DFT (PBEsol) predicts that a foreign Au atom on the (0001) crystal face of ruthenium metal (Ru) (space group P6_3/mmc) (unreconstructed vicinal (01-19) surface, close-packed B steps (triangular microfacet) alternating with A steps, mean terrace width 10.5 Å, Au substituting for a surface Ru atom at the terrace center, one Au per 8.1 Å of step length) (remark: converged only to about 0.04 eV) has a ΔΦ relative to the clean surface of 0.02 eV.
DFT (PBEsol) gives a foreign Ru atom on the (100) crystal face of copper (Cu) (space group Fm-3m) (surface: vicinal (9 -1 1), unreconstructed, step direction: [011], terrace width: 11.4 Å, line density: 1 Ru per 7.6 Å of step, site: terrace center, top layer, substituting Cu) (remark: converged only to about 0.04 eV) a ΔΦ relative to the clean surface of 0.11 eV.
DFT (PBEsol) predicts that atomic carbon adsorbed on the (110) surface of molybdenum (Mo) (space group Im-3m) (unreconstructed vicinal (5 4 -1) surface, steps along [1-11], terrace width 11.5 Å, one C per 8.1 Å of step length, C at a step site, bound to 2 step-edge and 2 terrace Mo atoms) (remark: converged only to about 0.04 eV) has a ΔΦ relative to the clean surface of -0.05 eV.
DFT (PBEsol) predicts that atomic oxygen adsorbed on the (111) surface of metallic rhodium (Rh) (space group Fm-3m) (unreconstructed vicinal (557), A-type steps, 13.1 Å terraces, one O per 8.0 Å of step, O in an hcp site at the step, bound to 2 edge and 1 terrace Rh atoms) (remark: converged only to about 0.04 eV) has a ΔΦ relative to the clean surface of 0.22 eV.
DFT (PBEsol) predicts that atomic hydrogen adsorbed on the (111) surface of platinum (Pt) (space group Fm-3m) (unreconstructed (332) vicinal face with 12.8 Å terraces, close-packed B ledges (triangular microfacets) decorated with one hydrogen atom per 8.3 Å, each in an fcc hollow and attached to 2 edge-row and 1 terrace Pt) (remark: converged only to about 0.04 eV) has a ΔΦ relative to the clean surface of -0.01 eV.